- CoPdSi4 (cobalt palladium silicide) (R-3m): RPA@r2SCAN enthalpy of formation -0.23 eV atom⁻¹